Ba2Ge(001) slab (space group Pnma, orthorhombic), top layer Ba, then Ge by r2SCAN meta-GGA → workfunction 1.94 eV
MnCoAs(001) slab (space group Pnma, orthorhombic), top layer Mn, then As by r2SCAN meta-GGA → workfunction 4.25 eV
SrRu3O9 (space group P21/m), (010) surface, ending in half a plane of SrO3 over 3 O by r2SCAN meta-GGA → workfunction 5.13 eV
Cu3AsS4(100) slab (space group Pmn21, orthorhombic), top layer Cu2S2, then CuAsS2 by r2SCAN meta-GGA → workfunction 5.77 eV
Ca4IrO6(11-20) slab (space group R-3c, rhombohedral), top layer Ca2O2, then Ca by r2SCAN meta-GGA → workfunction 2.97 eV
alpha-PdBi2(001) slab, top layer Bi, then Bi and Pd by r2SCAN meta-GGA → workfunction 4.17 eV
Ir3Si2(10-10) slab (space group P-3m1, trigonal), top layer Ir, then IrSi by r2SCAN meta-GGA → workfunction 4.67 eV
ScCo2Si2(101) slab (space group I4/mmm, tetragonal), top layer Co, then Si by r2SCAN meta-GGA → workfunction 4.81 eV
LaRhSi2(010) slab (space group Cmcm, orthorhombic), top layer La, then Si by r2SCAN meta-GGA → workfunction 2.24 eV
La6NiGa2(0001) slab (space group P-62m, hexagonal), top layer La3Ga2, then La3Ni by r2SCAN meta-GGA → workfunction 2.65 eV
NdPt (space group Pnma), (100) surface, ending in Pt over Nd by r2SCAN meta-GGA → workfunction 3.76 eV
Fe3Co(001) slab (space group Immm, orthorhombic), top layer FeCo, then 2 Fe by r2SCAN meta-GGA → workfunction 4.94 eV